r2SCAN predicts that Y_Hf in HfGeO4 (hafnium germanate) [P4/nbm, tetragonal] (on 1 of 8 sublattice sites) has a net spin moment of the cell of 1 μB and a largest spin moment on one atom of 0.039 μB.

r2SCAN+rVV10 gives Rh4Cu2Ag3 [Immm, orthorhombic] a density of states within about 0.4 eV of the Fermi level of 1.145 states/eV per atom.

HSE06 predicts that Cl_F (site 2 of 5) in Ag3HfF7 [Cm, monoclinic] (7.14% Cl substitution) has a calculated widest gap near the Fermi level of 3.262 eV and a calculated gap between filled and empty levels of 3.262 eV.

r2SCAN gives the (110) surface of Pd2AgSn [Fm-3m] (9.0 Å film) a mean distance to the nearest neighbour of 2.747 Å, a distance between the film's outermost nuclei of 7.106 Å and a shortest distance between two atoms of 2.711 Å.